amorphous SiO2 surface with a coverage of 4.1 OH/nm², etch step (*O)2SiF2 + CH3F(g) → (*O)SiF3 + *OCH3 (CH3F breaking the Si-O back bond; once the site has reacted with 1 HF), cleavage of the 1.61 Å bond of the Si initially coordinated by F at 1.57 and 1.58 Å and O at 1.60 and 1.61 Å, cell area 1.45 nm² by r2SCAN+rVV10 (remark: one patch of a glass that a learned potential made; one site of one small amorphous model; the surface is metastable, as it has a lower form) -> newly formed Si–F bond distance in the product state 1.58 Å, newly formed O–C bond distance in the product state 1.44 Å
amorphous Si2N2O surface with 1.7 NH2/nm², 3.4 OH/nm² and 3.4 NH/nm², etch step (*NH)2(*O)Si(OH) + HF(g) + NH3(g) → (*NH)(*O)SiF(OH) + *NH2 + NH3(g) (HF breaking the Si-N back bond, with NH3 as the proton's relay), cleavage of the 1.73 Å bond of the Si initially coordinated by O at 1.62 and 1.66 Å and N at 1.70 and 1.73 Å, cell area 1.18 nm² by r2SCAN+rVV10 (remark: its edge-sharing tetrahedra may be unusually reactive; one patch of a glass that a learned potential made; one site of one small amorphous model; the surface is metastable, as it has a lower form) -> newly formed Si–F bond distance in the product state 1.60 Å, newly formed N–H bond distance in the product state 1.01 Å
Si(111), with one H on each top Si atom, etch step (*Si)3Si(NH2) + HF(g) → (*Si)2SiF(NH2) + *SiH (HF breaking the Si-Si back bond), 1.15 nm² cell by r2SCAN+rVV10 -> newly formed Si–F bond distance in the product state 1.62 Å, newly formed Si–H bond distance in the product state 1.49 Å
Si0.5Ge0.5(100)-(2×1), with one H on each dimer atom, etch step (*Ge)(*GeH)(*Si)SiH + HF(g) + H2O(g) → (*Ge)(*GeH)(*Si)SiF + H2(g) + H2O(g) (HF replacing H, with H2O as the proton's relay), at a site where one Si atom starts bonded to H at 1.49, Si at 2.36, Ge at 2.40, Ge at 2.45 Å, 1.22 nm² cell by r2SCAN+rVV10 (remark: one random arrangement of the alloy) -> d(Si–F) of the new bond in the product 1.61 Å
β-Si3N4(0001) with 6.0 × 10¹⁴ OH/cm² and 6.0 × 10¹⁴ NH/cm², etch step (*N)2(*NH)SiF + HF(g) → (*N)2SiF2···*NH2 (HF adding across the Si-N back bond (to *NH), with a neighbouring group of the surface as the proton's relay), simulation cell of 1.50 nm² by r2SCAN+rVV10 (remark: the surface is metastable, as it has a lower form) -> newly formed Si–F bond distance in the product state 1.70 Å, newly formed O–H bond distance in the product state 0.97 Å, newly formed N–H bond distance in the product state 1.03 Å
(0001) face of 4H-SiC with one hydrogen atom bonded to every surface silicon atom, etch step (*C)3SiH + HF(g) → (*C)3SiF + H2(g) (HF replacing H), simulation cell of 0.98 nm² by r2SCAN+rVV10 (remark: on the hexagonally stacked one of this polytype's two terraces) -> newly formed Si–F bond distance in the product state 1.61 Å